Calculated properties

Crystal  Space group  System  Theory  Remark  Result
FeCo5Al6  Cmmm  -  LDA  -  mean density of states in a window of roughly ±0.4 eV centred on EF 0.444 states/eV per atom
In4GaPSb4  Cm  neutral indium-on-antimony antisite (site 1 of 4), 30-atom supercell, referenced to the pure elements  WC  doubtful: it includes the strain energy of another functional's geometry  formation energy E_f 1.42 eV
Cu3Sn (311) surface  Pm-3m  t_film = 10.3 Å  r2SCAN+SOC  -  mean density of states in a window of roughly ±0.2 eV centred on EF 0.316 states/eV per atom
zinc-blende InSb  -  titanium dopant on an indium site, 1-in-16 replacement  WC  doubtful  substitution energy 0.90 eV
LaZn2GaGe (100) surface  Imm2  t_film = 8.5 Å  r²SCAN  -  electron work function 4.00 eV
BeZnGe2As4  I-42m  (100) surface, 13.8 Å film  HISS  doubtful: it includes the strain energy of another functional's geometry  surface energy σ 1.17 J m⁻²
YRhSb  F-43m  scandium dopant on an yttrium site, 1-in-8 replacement  r²SCAN  -  lattice parameter a 6.495 Å; average nearest-neighbor distance at the 4-coordinate dopant site 2.721 Å; relative change in mean atomic volume -1.224 %
SrZn  -  (001)-cut slab, about 12 Å thick, with cadmium in place of the outermost zinc  GGA-PBEsol  -  mean density of states in a window of roughly ±0.2 eV centred on EF 0.941 states/eV per atom